Simulation summary

r²SCAN run on Na3Au7Ga5 intermetallic (C2), no spin finished: volume = 20.1 Å³/atom